Calculated properties

DFT-PBE predicts that Sc2InGaO6 [R3, rhombohedral] (under uniaxial strain of -3% in the [0001] direction) has a conduction-band effective mass of 0.39 m₀.
DFT-PBE gives TiWO5 [Pmc2_1, orthorhombic] (+0.75% [001]/[010] shear strain) (remark: doubtful: the cell may not be fully relaxed) a conduction-band effective mass of 1.01 m₀.
DFT-r2SCAN predicts that PbNaAgSnSe4 [C2, monoclinic] (P = 2 GPa) has a conduction-band effective mass of 0.46 m₀.
DFT-PBE predicts that fluorite titania has a conduction-band effective mass of 0.73 m₀. As measured, TiO2 (anatase, I41/amd) has an electron mass of 1 m_e (approximate).
DFT-PBEsol predicts that KCrAs2O7 [C2, monoclinic] ((001)-plane biaxial strain: -4.5%) (remark: doubtful: the cells may differ in a second way, such as a distortion that only some of them made, so their differences needn't come from the stated change) has a conduction-band effective mass of 0.72 m₀.
TASK predicts that zinc metastannate [R3c, rhombohedral] has a conduction-band effective mass of 0.25 m₀.
DFT-r2SCAN gives TiGeSiO6 [P2, monoclinic] a conduction-band effective mass of 3.22 m₀.
DFT-PBEsol gives ordered Mg0.4Zn0.6O [Imm2, orthorhombic] (under uniaxial strain of +1% in the [100] direction) a conduction-band effective mass of 0.24 m₀.
DFT-PBE predicts that Ge5SiN8 [R-3m] (+2.25% biaxial strain in the (11-20) plane, other dimensions held) (remark: doubtful) has a conduction-band effective mass of 0.18 m₀.
DFT-PBEsol predicts that a sheet of InSe (+1.2% uniaxial strain in its plane, at right angles to a shortest lattice vector) has a conduction-band effective mass of 0.17 m₀.
WC gives lutetium tantalate [P2_1, monoclinic] a conduction-band effective mass of 1.83 m₀.
DFT (LDA) predicts that SZO [I4/mcm, tetragonal] (in the unit cell of BaZrO3) has a conduction-band effective mass of 0.65 m₀.